Ge (space group #227), ordered alloy with boron at a site fraction x = 1/16 on the germanium sublattice, charge-neutral Ge15B cell with F-43m symmetry, under [111] uniaxial tensile stress, remaining stresses zero by PBEsol -> true tensile stress (at 15% tensile strain) 14.0 GPa, true tensile stress (at 15.6% tensile strain) 14.0 GPa, true tensile stress (at 16.1% tensile strain) 14.0 GPa, true tensile stress (at 17.5% tensile strain) 13.9 GPa, true tensile stress (at 20% tensile strain) 13.0 GPa
gas-phase dissociative ionization e⁻ + TaF4(NHtBu) → TaF3(NHtBu) + F⁺ + 2 e⁻ by r2SCAN-D4//ωB97X-D3(BJ) (remark: not checked against measurements) -> thermochemical threshold energy at 0 K 23.76 eV
MoOCl(ads) → MoO(ads) + Cl(ads) on the Mo(110) surface by r2SCAN+rVV10//rev-vdW-DF2 (remark: this method puts whole depositions too far uphill) -> reaction energy (each species adsorbed separately) 0.13 eV
gas-phase reaction P(OH) → P + OH by ωB97M(2)//PBE0-D3(BJ) (remark: not checked against measurements) -> bond dissociation enthalpy at 298 K 361.4 kJ/mol
decomposition of chemisorbed or physisorbed AlH2F to surface-bound AlH2 and F on Al/Ni-terminated NiAl(110) by optB88-vdW//rev-vdW-DF2 (remark: the same calculation in rev-vdW-DF2 missed its lab check) -> activation barrier from the adsorbed reactant 0.81 eV, energy of the transition state relative to the gas-phase reactant -1.13 eV
gaseous Zn(acac)2(PMe3), acac: acetylacetonato by PBE0-D3(BJ) -> shortest Zn-O distance (centre to ligand) 1.965 Å, longest Zn-O distance (centre to ligand) 2.113 Å, Zn-P distance (centre to ligand) 2.401 Å, intrinsic atomic orbital charge on the central Zn 1.47 e, Bader charge on the central Zn 1.29 e
bare Ru(0001) surface, reaction HfCp(NMe2)3 → C11H22HfN3* + H* (by C-H scission; HfCp(NMe2)3 = (cyclopentadienyl)tris(dimethylamido)hafnium) at a full inhibitor layer of C6H6 (bound by C6H6 → C6H6*; 2.5 per nm²), less one molecule per cell,, simulation cell cross-section 1.57 nm² by rev-vdW-DF2//r2SCAN+rVV10 (remark: not checked against measurements; the inhibitors move aside, over an unknown barrier) -> reaction energy (from the separated reactants to the adsorbed products) -1.34 eV
non-crystalline SiO2 with 4.1 surface OH groups per square nanometer, reaction O-H* + HfI4 → O-HfI3* + HI at a full inhibitor layer of acetic acid (bound by AcOH + OH* → C2H3O2* + H2O; 3.4 per nm²), less one molecule per cell,, simulation cell cross-section 1.45 nm² by ωB97M-V//r2SCAN+rVV10 (remark: not checked against measurements; one patch of a glass that a learned potential made; the slab has a lower form) -> reaction energy (from the separated reactants to the adsorbed products) -1.25 eV